Mg4 Nb1 O9 Ta1 (space group No. 158) by MACE-MPA-0 (machine-learned potential) => excess enthalpy over a mechanical mixture of P-3c1 Mg4Ta2O9 and P-3c1 Mg4Nb2O9 -0.453 meV per atom
Mg8TaNb3O18 (space group P3) by MACE-MPA-0 (machine-learned potential) => excess enthalpy over a mechanical mixture of P-3c1 Mg4Ta2O9 and P-3c1 Mg4Nb2O9 -0.252 meV per atom